First-principles data

Within SevenNet-l3i5 (machine-learned potential), Ga₂V₄GeC (P3̄m1) (remark: without LO-TO splitting) is found to have an ω_max(Γ) of 620 1/cm.

PdPt₃Hf₄ (Pm) was studied in PBEsol (remark: without LO-TO splitting), where its ω_max(Γ) equals 172 1/cm.

Within PET-MAD-S 1.6 (machine-learned potential), K₂N₂F (C2/m) (remark: without LO-TO splitting) is found to have an ω_max(Γ) of 1948 1/cm.

In₅Pd (P4/mmm) was studied in HSE06 (remark: without LO-TO splitting), where its ω_max(Γ) equals 157 1/cm.